compound, space group, theory, result
ScSbO3, C2/c, r2SCAN, bulk modulus B0 74 GPa
La2O2Te, P63/mmc, r2SCAN, second-order elastic constant C11 132 GPa; second-order elastic constant C12 58.5 GPa; second-order elastic constant C13 58.3 GPa; second-order elastic constant C33 167 GPa; second-order elastic constant C44 54.1 GPa
CaCm2Te4, P2/m, r2SCAN+rVV10, avg. Bader charge (Ca) 1.47 e; mean net atomic charge of curium from Bader analysis 1.64 e; avg. Bader charge (Te) -1.19 e
MnH2Cl2, C2/m, r2SCAN+U+rVV10, H NQCC (absolute value) 0.225 MHz; highest zero-field quadrupole resonance frequency of the H nuclei 0.169 MHz; principal component of the electric field gradient at the chlorine site -2.23 ×10²¹ V/m²; quadrupole asymmetry parameter for chlorine 0.01; Cl NQCC (absolute value) 4.40 MHz; highest zero-field quadrupole resonance frequency of the Cl nuclei 2.20 MHz